## SnGe5P6 (Cm), at 1.5 GPa
HSE06+D3(BJ) results
density of states within about 0.4 eV of the Fermi level: 0.046 states/eV per atom

## Ti5NbCN5 (P3m1)
DFT-LDA results
density of states within about 0.4 eV of the Fermi level: 0.400 states/eV per atom

## W3TiSe4Te4 (Pmm2)
HSE results
density of states within about 0.4 eV of the Fermi level: 0.230 states/eV per atom

## BaCaNi2Si2 (P4mm)
HSE results
density of states within about 0.4 eV of the Fermi level: 0.520 states/eV per atom

## HfZr3Ta2Nb2Ge4 (C2)
GGA-PBEsol results
density of states within about 0.4 eV of the Fermi level: 0.504 states/eV per atom
highest zone-centre vibration of the computed cell: 278.6 cm⁻¹
energy of mixing from Zr2TaNbGe2 and Hf2TaNbGe2 in the Immm structure: 0.242 meV/atom

## MnRu (Pmma)
r²SCAN results
density of states within about 0.4 eV of the Fermi level: 1.039 states/eV per atom
highest zone-centre vibration of the computed cell: 281.4 cm⁻¹

## Ti3Mo2WB6 (C2)
r²SCAN results
density of states within about 0.4 eV of the Fermi level: 0.216 states/eV per atom

## Cd3HgTl4Cl4 (I-42m), +1.2% biaxial strain in the (001) plane
r2SCAN+SOC results
remark: doubtful
density of states within about 0.4 eV of the Fermi level: 0.092 states/eV per atom

## Mn5HgS2Te4 (P3m1), on the lattice of Cd5HgS2Te4
DFT-LDA results
density of states within about 0.4 eV of the Fermi level: 0.477 states/eV per atom
spin polarisation near the Fermi level: -81.27 %
largest spin moment on one atom: 4.343 μB

## MoPt4 (I4/m)
optB86b-vdW results
density of states within about 0.4 eV of the Fermi level: 0.920 states/eV per atom

## Au2InSn2Sb (P-4m2)
r²SCAN results
density of states within about 0.4 eV of the Fermi level: 0.397 states/eV per atom

## Y2IrAgC (P4/mmm)
r2SCAN+SOC results
density of states within about 0.4 eV of the Fermi level: 0.319 states/eV per atom

## CrCuSe4 (P2/m), on the lattice of CrAuSe4
GGA-PBEsol results
density of states within about 0.4 eV of the Fermi level: 0.372 states/eV per atom
highest zone-centre vibration of the computed cell: 257.4 cm⁻¹
largest spin moment on one atom: 2.652 μB

## TaVC2 (P4/mmm)
HSE results
density of states within about 0.4 eV of the Fermi level: 0.381 states/eV per atom
highest zone-centre vibration of the computed cell: 716.2 cm⁻¹
energy of mixing from TaC and VC in the Fm-3m structure: 76.47 meV/atom

## Hf4SnPbAs6 (I-42m), +1.6% biaxial strain in the (100) plane, other dimensions held
OFR2 results
remark: doubtful
density of states within about 0.4 eV of the Fermi level: 0.408 states/eV per atom

## SnP (R3m)
rVV10 results
remark: doubtful: it relaxed to a cell whose proportions differ from the given one's by over 8%
density of states within about 0.4 eV of the Fermi level: 0.120 states/eV per atom
highest zone-centre vibration of the computed cell: 305.0 cm⁻¹

## Ca2Ag5AuGa4 (Immm)
GGA-PBEsol results
density of states within about 0.4 eV of the Fermi level: 0.360 states/eV per atom
shear modulus (Hill average): 35.08 GPa
Young's modulus (Hill average): 92.20 GPa
highest zone-centre vibration of the computed cell: 235.2 cm⁻¹
energy of mixing from CaAg3Ga2 and CaAu3Ga2 in the Cmmm structure: -3.884 meV/atom
Poisson's ratio (Hill average): 0.314

## Hf2TaMoS4Se4 (C2/m)
vdW-DF results
remark: not the ground state
density of states within about 0.4 eV of the Fermi level: 0.369 states/eV per atom
spin polarisation near the Fermi level: 18.86 %
largest spin moment on one atom: 1.707 μB

## Ni2MoWGe4Si4 (C222), on the lattice of Ti2MoWGe4Si4
GGA-PBEsol results
density of states within about 0.4 eV of the Fermi level: 0.687 states/eV per atom

## hexagonal TiB2
OFR2 results
density of states within about 0.4 eV of the Fermi level: 0.143 states/eV per atom
Drude plasma energy (mean over directions): 3.586 eV
Drude plasma energy (in the basal plane): 3.675 eV
resistivity times mean free path, ρλ (mean over directions): 22.91 10⁻¹⁶ Ω m²
resistivity times mean free path, ρλ (in the basal plane): 21.04 10⁻¹⁶ Ω m²
resistivity times mean free path, ρλ (along c): 27.87 10⁻¹⁶ Ω m²

## HfPt2Ni (P4/mmm)
AM05 results
density of states within about 0.4 eV of the Fermi level: 0.271 states/eV per atom

## HfMo3Se2Te6 (P3m1)
r2SCAN+rVV10+SOC results
density of states within about 0.4 eV of the Fermi level: 0.213 states/eV per atom

## Sc3RuAl2 (P4/mmm)
r²SCAN results
density of states within about 0.4 eV of the Fermi level: 0.356 states/eV per atom

## W2Re2TeSSe6 (Pm)
rVV10 results
density of states within about 0.4 eV of the Fermi level: 0.397 states/eV per atom
shear modulus (Hill average): 26.91 GPa
Young's modulus (Hill average): 67.39 GPa
highest zone-centre vibration of the computed cell: 363.2 cm⁻¹
Poisson's ratio (Hill average): 0.252

## Ca2La4Pd3Pt3 (I4/mmm)
optB88-vdW results
density of states within about 0.4 eV of the Fermi level: 0.592 states/eV per atom

## HgSnS2 (P4/mmm)
GGA-PBEsol results
density of states within about 0.4 eV of the Fermi level: 0.246 states/eV per atom

## Co10TiAl (Imm2)
GGA-PBEsol results
density of states within about 0.4 eV of the Fermi level: 1.189 states/eV per atom
spin polarisation near the Fermi level: -41.44 %
shear modulus (Hill average): 91.95 GPa
Young's modulus (Hill average): 242.0 GPa
highest zone-centre vibration of the computed cell: 366.0 cm⁻¹
largest spin moment on one atom: 1.325 μB

## Nb6C2ON3 (Cm)
r²SCAN results
density of states within about 0.4 eV of the Fermi level: 0.143 states/eV per atom
highest zone-centre vibration of the computed cell: 716.8 cm⁻¹
energy of mixing from Nb3CN2 and Nb3CO2 in the Amm2 structure: -53.02 meV/atom

## BaSrBi10 (C2/m)
HSE results
density of states within about 0.4 eV of the Fermi level: 0.442 states/eV per atom

## Ca2PdPtGa4Sn2 (Amm2)
WC results
density of states within about 0.4 eV of the Fermi level: 0.344 states/eV per atom
energy of mixing from CaPdGa2Sn and CaPtGa2Sn in the I4mm structure: 0.125 meV/atom

## Mo2N (Pmmn)
MS-B86bl results
density of states within about 0.4 eV of the Fermi level: 0.394 states/eV per atom

## In6SeS3 (Pm)
HISS results
density of states within about 0.4 eV of the Fermi level: 0.132 states/eV per atom
energy of mixing from In3Se2 and In3S2 in the R-3m structure: 2.194 meV/atom